Calculated properties

Calculations on SrPd2Al (Pmmn) with MACE-MPA-0 (machine-learned potential) yield a V/N of 23 A^3/atom. Calculations on Fe2Co3Pd2 (C2/m) with EAM (force field) yield a V/N of 12 A^3/atom.